First-principles data

Compound, Space group, Method, E_f [eV per atom]
orthorhombic YSc2Rh, "Cmcm, no. 63", DFT (r2SCAN), -0.52
trigonal Rb2Np(PO4)2, "P-3, no. 147", DFT (r2SCAN), -2.78
cubic Gd3S4, "I-43d, no. 220", DFT (r2SCAN), -2.28
Ba3CuSi2, Pnma, DFT (r2SCAN), -0.31